First-principles data

## Cu5GdIn (space group Pnma)
r2SCAN results
remark: the magnetic order is undecided
magnetization M: 0.00 μB/atom

## ScOBr·H2O (space group P21/m)
r2SCAN+rVV10 results
mass per unit volume: 3.20 g cm⁻³
energy relative to competing phases: 33 meV atom⁻¹
cohesive energy per atom: 4.74 eV per atom